Calculated properties

Within DFT-PBEsol, a neutral Ta vacancy in TiTa2Mo5 in I4/mmm (32-atom cell) is found to have a density of electronic states g(E) within roughly 0.4 eV on either side of the Fermi level of 0.846 states/eV per atom.
Within PET-MAD-S 1.6 (machine-learned potential), LaN2 in I4/mmm (remark: doubtful: the cell is unstable against strain in DFT) is found to have an isotropic shear modulus μ (Hill approximation) of 54.25 GPa, an E<sub>Hill</sub> of 141.4 GPa, an elastic stiffness coefficient c<sub>11</sub> of 159.5 GPa, an elastic stiffness coefficient c<sub>12</sub> of 82.11 GPa, an elastic stiffness coefficient c<sub>13</sub> of 79.00 GPa and an elastic stiffness coefficient c<sub>33</sub> of 321.6 GPa.
Ba<sub>4</sub>AgGe in C2/c, #15 was studied in AM05, where its density of electronic states g(E) within roughly 0.4 eV on either side of the Fermi level equals 1.006 states/eV per atom.
P substituting for S (site 2 of 3) in MoVS3Se in Pmm2 (1 in 12) was studied in rVV10, where its density of electronic states g(E) within roughly 0.4 eV on either side of the Fermi level equals 0.489 states/eV per atom.
Within HSE06+D3(BJ), 1T-NbS<sub>2</sub> is found to have a theoretical E<sub>gap</sub> of 0.00 eV. Measurements on NbS2 (2H, P63/mmc) find a band gap of 0 eV (a metal, no gap).
The (110) surface of Mg3ZnAl in C2/m (8.4 Å film) was studied in DFT-HSE06, where its workfunction equals 3.52 eV.
Mg<sub>5</sub>Zn<sub>2</sub>In in Fmmm, #69 was studied in DFT-HSE06, where its density of electronic states g(E) within roughly 0.4 eV on either side of the Fermi level equals 0.342 states/eV per atom.
The (11-20) surface of MgCd<sub>2</sub>Se<sub>3</sub> in P-3m1, #164 (film thickness 7.9 Å) was studied in DFT-PBEsol, where its theoretical minimum direct band gap equals 0.317 eV.
Germanium incorporated on the phosphorus sublattice (next to 3 Nb and 3 Ta) in Ta<sub>2</sub>Nb<sub>4</sub>As<sub>3</sub>P<sub>3</sub> in C2, #5 (1-in-9 replacement) was studied in DFT-HSE06 (remark: doubtful: it includes the strain energy of another functional's geometry), where its ΔE<sub>sub</sub> equals 1.80 eV.
Nb substituting for Ta in Ta3W5 in Im-3m (1 in 12) was studied in DFT-HSE06, where its density of electronic states g(E) within roughly 0.4 eV on either side of the Fermi level equals 0.469 states/eV per atom.
Indium incorporated on the tin sublattice in MgAg<sub>2</sub>Sn in P4/mmm, #123 (1-in-8 replacement) was studied in MACE-MPA-0 (machine-learned potential), where its ΔE<sub>sub</sub> equals -0.03 eV.
Within DFT-HSE06, the (001) surface of MgS<sub>2</sub> in Pa-3, #205 (film thickness 15.2 Å) is found to have a theoretical E<sub>gap</sub> of 3.52 eV.
Within HISS, ordered InTe<sub>0.25</sub>S<sub>0.75</sub> in Fmm2, #42 (remark: doubtful: the cell and its end members may not have kept one structure) is found to have a mixing energy relative to InTe and InS in the I4/mcm structure of 25.14 meV atom⁻¹.
Within DFT-r2SCAN, the (100) surface of SrCaAg in I4mm, #107 (film thickness 9.5 Å) is found to have a workfunction of 3.04 eV.
Within r2SCAN+SOC, the (11-20) surface of LaYGa<sub>2</sub>Al<sub>2</sub> in P-3m1, #164 (film thickness 8.6 Å) (remark: doubtful: it includes the strain energy of another functional's geometry) is found to have a specific surface energy of 1.31 J m⁻².
Tin incorporated on the phosphorus sublattice (next to 4 Al) in In<sub>2</sub>Al<sub>5</sub>P<sub>3</sub>As<sub>4</sub> in R3m, #160 (1-in-9 replacement) was studied in HSE12, where its theoretical largest energy gap near the Fermi level equals 1.192 eV, its theoretical HOMO-LUMO gap equals 0.439 eV, its net μ<sub>spin</sub> per cell equals 1 μ_B and its largest on-site spin moment equals 0.178 μ_B.